Computed values

According to r²SCAN, Ni3AlGe2 in P4/mmm (at 2.5 GPa) has a volume of 12.0 Å³ per atom.

At the PBEsol level, In2AlGaSe4 in P1 (+1.6% biaxial strain in the (010) plane) shows a volume of 26.2 Å³ per atom.